Computed values

- bare Mo(110), band of the bend of SiH bonded to three Mo (the lower in wavenumber of 2 such; one mode per cell) at the reacting site after the step SiH4 → SiH3* + H*, 1.1 nm² cell: r2SCAN+rVV10 (remark: such values missed their lab check in r2SCAN+rVV10; the product may have lower forms) ω_harm 506 cm-1, harmonic frequency with H replaced by D 380 cm-1
- a-InGaZnO₄ with 6.9 surface OH sites per nm², band of the skeletal bend at Si bonded to two C, N and O (mixed with the skeletal bend at N bonded to two C and Si; In-O stretch of OH bonded to Ga and In; one mode per cell) at the reacting site before the step O-H* + O-SiMe2(NMe2)* → (O)2SiMe2* + HNMe2 (earlier: SiMe2(NMe2)2 binds at O-H and loses NMe2 as HNMe2), cell covering 1.2 square nanometres: PBEsol (remark: such values missed their lab check in r2SCAN+rVV10; one small patch, and a learned potential made the glass; less sure, as it couples to atoms that were held) ω_harm 346 cm-1
- adsorbate-free Ru(0001), band of the C-O stretch of CO bonded to W (the higher in wavenumber of 2 such; one mode per cell) at the reacting site before the step W(CO)5* → W(CO)4* + CO* (earlier: W(CO)6 dissociates at its bond to CO), cell covering 1.0 square nanometres: rev-vdW-DF2 (remark: such values missed their lab check in r2SCAN+rVV10) ω_harm 2047 cm-1
- α-cristobalite SiO2(101) with 4.9 single silanols per nm², band of the O-H stretch of weakly hydrogen-bonded OH bonded to Si (the lower in wavenumber of 2 such; 4 modes per cell) at the reacting site after the step O-MoOCl3* + NH3 → O-MoOCl2(NH2)* + HCl (earlier: MoOCl4 binds at O-H and loses Cl as HCl), 1.6 nm² cell: r2SCAN+rVV10 (remark: such values missed their lab check in r2SCAN+rVV10; the product may have lower forms) mean harmonic wavenumber weighted by IR intensity 3700 cm-1, harmonic frequency with H replaced by D 2695 cm-1
- diamond-cubic Ge, gallium–carbon defect pair (Ga_Ge–C_Ge), at the measured lattice, charge -1, C3v symmetry, local vibrational mode: the 2nd highest of 2: r2SCAN harmonic vibrational wavenumber 520 cm-1, harmonic wavenumber for a supercell of 64 lattice sites with single-k-point sampling 528 cm-1, harmonic vibrational wavenumber after ¹²C → ¹³C isotopic substitution of the defect's C 501 cm-1
- clean Si(001)-2×1, band of the Si-As stretch of AsH2 bonded to Si (mixed with the motion of the slab's own bonds; one mode per cell) at the reacting site after the step AsH3(g) → AsH2* + H* (at the two atoms of one dimer (bare Si and bare Sn)), 2.4 nm² cell: PBEsol (remark: the product may have lower forms; less sure, as it couples to atoms that were held) ω_harm 389 cm-1
- hydroxylated monoclinic HfO₂(1̄11) slab carrying 2.3 bridging and 2.3 terminal OH groups per square nanometer, band of the torsion of OH bonded to Hf (one mode per cell) at the reacting site before the step O-H* + O-MoO2Cl* → (O)2MoO2* + HCl (earlier: MoO2Cl2 binds at O-H and loses Cl as HCl), cell covering 1.3 square nanometres: PBEsol (remark: such values missed their lab check in r2SCAN+rVV10; other bonds also changed, which the equation doesn't show) ω_harm 528 cm-1
- 2H-WSe₂, tantalum–phosphorus defect pair (Ta_W–P_Se), 2H polytype, at the measured lattice, charge 0, Cs symmetry, local vibrational mode: the 2nd highest of 3: HSE06 harmonic vibrational wavenumber 366 cm-1
- hydroxylated α-Al2O3(0001), with 15.3 bridging OH per nm², band of the Si-O stretch of O bonded to two Al and Si (mixed with the bend of OH bonded to two Al; skeletal bend at Si bonded to three C and O; one mode per cell) at the reacting site before the step O-SiMe3* + Al2Me6 → O-Al2Me5* + SiMe4 (earlier: SiMe3(NMe2) binds at O-H and loses NMe2 as HNMe2), 1.4 nm² cell: rev-vdW-DF2 (remark: such values missed their lab check in r2SCAN+rVV10) ω_harm 907 cm-1
- amorphous Si₃N₄ surface carrying 4.3 × 10¹⁴ NH₂/cm² and 4.3 × 10¹⁴ NH/cm², band of the antisymmetric N-C stretch of CH3 bonded to N (mixed with the rock of CH3 bonded to N; the higher in wavenumber of 2 such; 3 modes per cell) at the reacting site after the step N-H* + Hf(NMe2)4 → N-Hf(NMe2)3* + HNMe2, cell covering 1.2 square nanometres: PBEsol (remark: such values missed their lab check in r2SCAN+rVV10; one small patch, and a learned potential made the glass; the product may have lower forms) mean harmonic wavenumber weighted by IR intensity 1163 cm-1
- monoclinic ZrO2 (space group P21/c), Li on Zr's site, charge -1, C1 symmetry, local vibrational mode: the only one, mainly a stretch of O-O: RPBE at r2SCAN's lattice (remark: its lab check passed, but had no case like this) harmonic vibrational wavenumber 839 cm-1
- bixbyite Y₂O₃, silicon–fluorine defect pair (Si_Y–F_O), charge +2, C1 symmetry, local vibrational mode: the 2nd highest of 4: PBEsol at r2SCAN's lattice (remark: its lab check passed, but had no case like this) harmonic vibrational wavenumber 753 cm-1
- bare Rh(111), band of the antisymmetric Rh-O stretch of O bonded to three Rh (4 modes per cell) at the reacting site after the step O2 → O* + O* (O2 dissociates at its O-O bond), 1.0 nm² cell: rev-vdW-DF2 (remark: such values missed their lab check in r2SCAN+rVV10; the product may have lower forms) mean harmonic wavenumber weighted by IR intensity 372 cm-1
- HfZrO4 (space group Pc), F on O's site next to Si on Hf's site, polar orthorhombic phase, Hf and Zr in alternate (001) planes, charge +1, at a 3-fold site of O, C1 symmetry, local vibrational mode: the 2nd highest of 3, mainly a stretch of O-Si: PBEsol at r2SCAN's lattice (remark: its lab check passed, but had no case like this) harmonic vibrational wavenumber 898 cm-1
- rhombohedral LaAlO3 (space group R-3c), Hf on Al's site next to interstitial H, charge 0, C1 symmetry, local vibrational mode: the highest of 3 found about its light atoms, mainly a stretch of Hf-H: RPBE at r2SCAN's lattice harmonic vibrational wavenumber 1604 cm-1
- GaN(101̄0) surface with each top-layer Ga capped by one NH₂ and each top-layer N by one H, band of the scissor of NH2 bonded to Ga (one mode per cell) at the reacting site after the step N-H* + SiMe3(NMe2) → N-SiMe3* + HNMe2, cell covering 1.0 square nanometres: PBEsol (remark: another conformer than in r2SCAN+rVV10; the product may have lower forms) ω_harm 1510 cm-1